We ran ωB97M(2)//PBE0-D3(BJ) on the gas-phase reaction Si(OH)(OtBu)3 → Si(OH)2(OtBu)2 + Me2C=CH2 (remark: not checked against measurements) and found that its ΔH‡_298K for a single step is 233.6 kJ/mol.
We ran PBE0-D3(BJ)//ωB97X-D3(BJ) on the gas-phase protolysis MoO2Cl2 + (CH3)2NNH2 → MoO2(CH3N(CH3)NH)Cl + HCl (remark: the same calculation in ωB97M-V missed its lab check on activation energies) and found that its enthalpy of the singlet transition state relative to the separated reactants at 298 K is 1.9 kJ/mol.
When the abstraction HfCl4(g) + H(g) → HfCl3(g) + HCl(g) is calculated with r2SCAN-D4//ωB97X-D3(BJ) (remark: the same calculation in ωB97M-V missed its lab check on activation energies; the saddle lies below the separated products; strong spin-orbit coupling is left out), the activation enthalpy at 298 K relative to the separated reactants on the doublet surface is 63.0 kJ/mol.
When the gas-phase reaction SiH2(NMe2)2 → SiH3(NMe2) + MeN=CH2 is calculated with ωB97M(2)//PBE0-D3(BJ) (remark: not checked against measurements), the ΔH‡_298K for a single step is 296.9 kJ/mol.